First-principles data

We ran r2SCAN+rVV10 on the band of the antisymmetric deformation of CH3 bonded to Si (6 modes per cell) at the reacting site after the step N-H* + SiMe3(NMe2) → N-SiMe3* + HNMe2 on Si(100)-(2×1), with one NH2 and one H on each dimer, and every NH2 on the same side of the row (1.2 nm² cell) (remark: not checked against measurements; this method's intensities are noisy on Si and Ge, and weak ones by twofold or more; the product may have lower forms) and found that its per-cell infrared absorption intensity for light polarized normal to the surface is 11 km/mol.
When the band of the bend of OH bonded to Si (one mode per cell) at the reacting site after the step O-H* + InMe3 → O-InMe2* + CH4 on hydroxylated α-cristobalite SiO2(101) (single silanols, 4.9 OH/nm²) (simulation cell of 1.6 nm²) is calculated with rev-vdW-DF2 (remark: not checked against measurements; the product may have lower forms), the per-cell infrared absorption intensity for light polarized normal to the surface is 29 km/mol.